Calculated properties

compound	case	theory	mean length of the S-Cu bonds to the surface [Å]	mean Bader charge of a molecule's largest adsorbed fragment [e]	change in the cell's dipole moment from the uninhibited surface (positive if its positive end points outward) [e Å]
clean copper (111) surface	inhibitor layer of CF3C2H4SH (bound by CF3C2H4SH → C3H4SF3* + ½ H2), 1.48 nm² supercell, coverage of 0.7 molecules/nm²	r²SCAN+rVV10	2.25	-0.41	0.07